DFT results

1. NdScCr2B8 in Amm2: r2SCAN mass density 5.36 g/cm^3, N(E_F) 0.056 per eV per atom